Q: What does r2SCAN+rVV10 give for BF3 adsorbed on the clean Si-Co-Si-terminated CoSi2(111) surface (intact molecule, surface coverage 0.91 nm^-2) (remark: at best metastable, as a reacted form is lower in r2SCAN+rVV10)?
A: The closest nonbonded contact between adsorbate B and surface Co is 3.67 Å and the largest Δd(B-F) on adsorption is 0.003 Å.